Calculated properties

vacancy–substitutional complex V_Se–Cr_W in a freestanding 2H-WSe2 sheet was studied in r2SCAN+rVV10 (remark: not checked against measurements), where its binding energy (positive if they attract) (between neutral defects) equals 0.12 eV.